Simulation summary

Compound & Symmetry & System & Theory & Remark & Highest zone-center phonon [cm-1] \\
\hline
rhombohedral Cd$_{3}$Mg$_{2}$S$_{4}$Se & R3m & -1.5% equibiaxial strain in (10$\bar{1}$0) & DFT-PBEsol & without LO-TO splitting & 372 \\
VMoN & P4/nmm & - & DFT (r2SCAN) & without LO-TO splitting & 612 \\